| crystal | space group | system | functional | remark | result |
|---|---|---|---|---|---|
| oxygen vacancy (V_O) close to the interface between amorphous SiO2 and amorphous InGaZnO4 | - | layer: amorphous SiO2, distance from interface 2: 3.0 Å, bonded atoms: 2 Si | hybrid DFT (HSE06) | one site in one model | total spin magnetic moment (q = +2) 0.00 μ_B; nearest Si–Si spacing across the vacancy for q = +2 5.30 angstrom |
| Me-amd* + SiCl* formation from SiClN(C(CH3)(NCH3))(CH3)* on (111)-oriented, Si-terminated CoSi2 | - | Me-amd: N,N'-dimethylacetamidinate | optB88-vdW//rev-vdW-DF2 | not checked against measurements | ΔE_rxn (species adsorbed separately) 0.39 eV |
| Al–Ba pair (neutral atoms, isolated) | - | best candidate found for the electronic ground state | scalar-relativistic r2SCAN | - | highest occupied molecular orbital energy at a separation of 2 Å -2.62 eV; highest occupied molecular orbital energy at a separation of 2.2 Å -2.40 eV; highest occupied molecular orbital energy at a separation of 2.4 Å -2.82 eV; highest occupied molecular orbital energy at a separation of 2.6 Å -2.99 eV |
| surface reaction CH3CH(OH)CH2NCH2* → CH3CH(O)CH2NCH2* + H* on the Ni-terminated δ-Ni2Si(100) surface (axes b < a < c) | - | - | rev-vdW-DF2 | - | d_TS(O-H), breaking bond 1.61 angstrom; imaginary frequency of the transition state (magnitude, rigid slab) 719 cm^-1; q_ads(TS), net Bader charge -0.98 e; ΔZPE‡ (forward) -0.18 eV |
| Ti5Si3 | P63/mcm | off-center O on Si's site | DFT (r2SCAN) | not checked against measurements | formation energy relative to the most stable O site in the extreme Ti-rich limit, where a native defect has zero formation energy 1.96 eV; formation energy relative to the most stable O site in the extreme Si-rich limit, where a native defect has zero formation energy 4.57 eV; defect formation energy relative to the lowest-energy O site, with chemical potentials halfway between their extremes 3.27 eV |
| ZrSi | Cmcm | Zr vacancy | RPBE + defect scattering theory | not checked against measurements | orientationally averaged specific residual resistivity (dilute limit) 53.8 μΩ cm per at.% |
| gaseous GeMe(NH2)2⁻ | - | singlet, anion of: diamido(methyl)germanium | ωB97X-D3(BJ) | - | net Hirshfeld charge on the Ge atom -0.07 e; sum of Hirshfeld atomic charges over the CH3 ligand -0.28 e; Hirshfeld q(NH2) per ligand -0.32 e |
| CH3C/Ir(111) adsorption system | - | - | rev-vdW-DF2 | this method missed its lab check | E_f (vs. CH4(g), H2(g)) 0.64 eV |
| aqueous cleavage of the Si-Si bond of Si(AsH2)(SiH3)(OH)-SiH3 (a cluster model of silicon with arsenic) by HF | - | extra explicit waters: 3, etchant: 1 M, mechanism: associative | r2SCAN-D4/SMD//B3LYP-D4 | this method missed its lab check | largest free energy barrier at 25 °C measured from the reactants or any preceding minimum 97.0 kJ/mol; per-bond log10 TST rate (rate in s⁻¹) for 1 M etchant at T = 25 °C -4.2 |
| elementary step CHCHCHC* → CHCHC* + CH* on the Ru/Si-terminated (110) surface of RuSi in the CsCl structure type | - | - | r2SCAN+rVV10//rev-vdW-DF2 | the same calculation in rev-vdW-DF2 missed its lab check | activation barrier relative to the adsorbed reactant 1.60 eV |
| MoCp(CO)2(NO) adsorbed on Mo(110) precovered with 11.4 H per nm² | - | surface cell area 1.75 nm² | rev-vdW-DF2 | an adsorbed state may be short-lived | q_ads (Bader) -2.65 e; ΔΦ_ads -0.55 eV; highest unscaled harmonic adsorbate frequency ω_max 3158 cm^-1 |
| single Ge_Si defect in the first atomic layer of Ni/Si-terminated NiSi(111) | - | axes chosen so that b < a < c | rev-vdW-DF2 | - | h_Ge above the clean-surface top atomic plane 0.28 angstrom; shift of Ge from its lattice site 0.30 angstrom; Ge–Ni NN distance 2.42 angstrom; Ge–Si NN distance 2.65 angstrom; Ge Bader charge 0.19 e; maximum relaxation distance of any host atom 0.05 angstrom |
| third transition state in the aqueous cleavage of the Si-N bond of SiF3-N(SiH3)2 (a cluster model of silicon nitride) by water (helped by NH4⁺) | - | 3 further explicit waters, etchant at 1 mol/L, associative path; at this point: H transfer | ωB97M-V/SMD//B3LYP-D4 | - | Si-N WBO (bond to leaving group) 0.60; q_IAO(central Si) 1.97 e; IAO partial charge of the leaving nitrogen atom -1.22 e |
| 4H-SiC | P63mc | As on Si's site next to interstitial O, 4H polytype, charge 0, spin 1/2, on the quasi-cubic site of Si, about C1 symmetry, nucleus: C with 4 Si at 1.88 to 1.90 Å, 3.6 Å from the atom with the most spin | DD-PBE0 on HSE06 geometries | this charge is never the stable one; probably depends on the cell's size | ¹³C isotropic hyperfine parameter a_iso 32.6 MHz; b(¹³C) (where A∥ = a + 2b) 0.26 MHz; Voronoi atomic spin population ρ 0.006 electrons |
| N dopant on the O site at the 180° (010) domain wall in orthorhombic Pca2_1 HfO2 | - | with the tetragonal pattern kept and the polar layers in register, at -1% biaxial strain across the polar axis, charge -1, defect at (0.25, 0.75, 0.25) of the non-polar parent's cell, 3-fold O site, one defect per 53 Å² of wall | r2SCAN on r2SCAN+rVV10 geometries | not checked against measurements; the wall slides freely from some places; the wall is held partway through a step, so it depends on the defects' spacing; uncorrected for its images' field, which can attract the wall | trapping energy of the defect at the domain wall, positive if attractive 0.209 eV |
| single zirconium atom on free-standing graphene with a four-atom vacancy centred on one C with its three neighbours, its 6 edge atoms each bonded to one H | - | - | HSE06+rVV10 on r2SCAN+rVV10 geometries | not checked against measurements; assumes that the spin changes freely; leaving the opening costs more | cross-layer diffusion barrier starting at the landing site 0.14 eV; E_b for penetration through the sheet, from the most stable site 0.26 eV |
| gaseous SnH2(OMe)⁻ | - | singlet, anion of: dihydrido(methoxo)tin | ωB97X-D3(BJ) | - | Sn–H distance (center to ligand) 1.808 angstrom; Sn-O internuclear distance 2.071 angstrom; H–Sn–H angle 91 deg; H-Sn-O bond angle 94 deg |
| cubic diamond (C) | - | substitutional F dopant (F_C), charge state -1, 2 unpaired electrons, free-carrier scattering neglected, defect concentration 1 × 10²⁰ cm⁻³ | r2SCAN + T-matrix and Boltzmann transport | this method missed its lab check on dopants that give free carriers; leaves out scattering by the defect's spin or reorientation | average phonon-defect scattering rate at 4 THz due to the mass difference only 0.015 ns⁻¹; average phonon-defect scattering rate at 6 THz due to the mass difference only 0.082 ns⁻¹; average phonon-defect scattering rate at 8 THz due to the mass difference only 0.30 ns⁻¹; average phonon-defect scattering rate at 12 THz due to the mass difference only 2.3 ns⁻¹; average phonon-defect scattering rate at 16 THz due to the mass difference only 16 ns⁻¹; average phonon-defect scattering rate at 24 THz due to the mass difference only 26 ns⁻¹ |
| amorphous multicomponent oxide with In, Ga and Zn cations in a mole ratio of 1:3:6 | - | O atom (neighbours Ga at 1.90 Å (which has 3 O), Ga at 1.90 Å (4 O), Zn at 2.01 Å (4 O); 2.37 Å from the defect) at an O vacancy (charge 0; the missing O was bonded to 1 Ga and 3 Zn; nearest metals Zn at 2.1 Å, Zn at 2.1 Å, Zn at 2.5 Å, Ga at 2.6 Å and Ga at 3.1 Å) | r2SCAN with half a core hole | such values missed their lab check; a learned potential made the glass | chemical shift of the O K absorption edge onset vs. the same atom with the defect absent 0.06 eV; O K-edge XAS centroid shift vs. the same atom in the defect-free structure -0.27 eV |
| gaseous SiF(NH2)2 | - | name: diamidofluorosilicon | CCSD(T)//ωB97X-D3(BJ) | not checked against measurements | IP_vert 7.97 eV; adiabatic ionization energy 6.32 eV; electron affinity at the fixed neutral geometry 0.56 eV; adiabatic electron affinity (AEA) 1.15 eV; vertical detachment energy of the anion 2.20 eV |
| gas-phase dissociative electron attachment e⁻ + ZrMeF2 → ZrMeF + F⁻ | - | - | CCSD(T)//ωB97X-D3(BJ) | not checked against measurements; a ground state's spin is unsure | minimum energy thermochemically required for the reaction at 0 K 3.69 eV |
| TaC | Fm-3m | substitutional Ni impurity at the C site (Ni_C), chemical-potential range limited by precipitation of the pure elements or by vacancies forming spontaneously, without other compounds as competing phases | RPBE on r2SCAN geometries | not checked against measurements | solution energy of Ni under Ta-rich conditions, relative to bulk Ni 1.99 eV; solution energy of Ni under C-rich conditions, relative to bulk Ni 2.41 eV |
| otherwise H-terminated Si(001)-(2×1) | - | reaction I* + H* → HI(g) (recombinative desorption) at neighbouring atoms of two dimers in one row (Ge-I and Ge-H), 2.36 nm² surface cell | rev-vdW-DF2//r2SCAN+rVV10 | not checked against measurements | ΔE to the non-interacting products (reaction energy) 2.55 eV |
| a-In-Zn-O (cation ratio In:Zn = 1:3) | - | O atom (bonded to 1 In and 3 Zn; 3.44 Å from the defect) at an O vacancy (charge +2; the missing O was bonded to 3 In and 1 Zn; nearest metals In at 2.0 Å, In at 2.2 Å, In at 2.6 Å, Zn at 2.8 Å and Zn at 2.9 Å) | HSE06 on r2SCAN geometries | such values missed their lab check; a learned potential made the glass; includes a lasting rearrangement of the glass | ¹⁷O quadrupolar coupling constant C_Q 3.83 MHz |
| near-interface Ga_Hf in an a-HfO2/a-InGaZn4O7 stack | - | layer: amorphous HfO2, distance from interface 1: 6.1 Å, bonded atoms: 7 O | hybrid DFT (HSE06) | one site in one model; this method missed its lab check | isotropic 17O hyperfine splitting constant of the atom bearing the most spin density, in the 0 charge state -51.7 MHz |
| clean (111) surface of copper | - | reaction [C4H9S]* + Hf(NMe2)4 → NMe2* + [C4H9S]Hf(NMe2)3* (Hf(NMe2)4 = tetrakis(dimethylamido)hafnium) at a full inhibitor layer of diethyl sulfide (bound by Et2S → C4H9S* + ½ H2; 2.7 per nm²), less one molecule per cell,, 1.48 nm² supercell | r2SCAN+rVV10 | - | reacting Hf–S bond distance at the saddle point 2.73 angstrom; reacting Hf–N bond distance at the saddle point 3.34 angstrom; reacting N–Cu bond distance at the saddle point 1.99 angstrom |
| Al(CH3CH(CH2)CH3)Cl/IrAl(110) (Al/Ir termination) | - | - | rev-vdW-DF2 | this method missed its lab check | E_f (vs. Al(s), CH4(g), HCl(g), H2(g)) -0.64 eV |
| AuZr2 | I4/mmm | r2SCAN lattice parameters and atomic positions | PBEsol + Boltzmann transport with a constant mean free path | not checked against measurements; the lattice has imaginary phonons at 295 K in one or more functionals | orbital magnetoresistance with the field perpendicular to the current (three-axis average, field × mean free path = 100 T nm) 1.1 %; orbital magnetoresistance with the field perpendicular to the current (three-axis average, field × mean free path = 1000 T nm) 37 %; longitudinal orbital MR (three-axis average, field × mean free path = 100 T nm) 0.70 %; longitudinal orbital MR (three-axis average, field × mean free path = 1000 T nm) 16 % |
| Ta in place of Hf paired with N in place of O at the 180° domain wall on (010) in polar orthorhombic (Pca21) Hf0.5Zr0.5O2 | - | tetragonal pattern maintained, in-register polar layers, cation planes alternating along the c axis, defect charge 0, sites (0, 0, 0) and (0.25, -0.25, 0.25) in nonpolar parent coordinates, O site with CN = 3, DW area per defect 53 Å² | r2SCAN+rVV10 | not checked against measurements; the wall slides freely from some places | trapping energy of the defect at the domain wall, positive if attractive 0.138 eV |
| Al_ad on free-standing ML 2H-MoTe2 | - | - | dielectric-dependent range-separated hybrid r2SCAN | - | favoured charge state q for E_F in the middle of the gap 1 e; q_max (stable charge states) 1 e; most negative thermodynamically stable charge -1 e |
| solid AlF3 | R-3c | etch reaction AlF3(s) + 2 HCOOH(g) → AlF(HCOO)2(g) + 2 HF(g) | rev-vdW-DF2//r2SCAN+rVV10 | only r2SCAN+rVV10 has a lab check's verdict | ΔE_rxn per atom removed (overall reaction) 2.75 eV |
| Al-site S at the commensurate RuAl(110)/3C-SiC(111) heterointerface, Si-terminated on the SiC side | - | 1.64 nm² of interface per solute atom, surface cell ratio 13:20, relative rotation 16.1°, residual SiC strain 0.8% / -1.3% | DFT-PBEsol | the same calculation in r2SCAN missed its lab check; an idealized interface, with no sites tried inside the SiC; includes a transfer of charge that parted faces wouldn't have | change in Griffith work of interfacial separation per solute atom (Rice-Wang, negative if embrittling), solute on the SiC fracture surface 0.65 eV |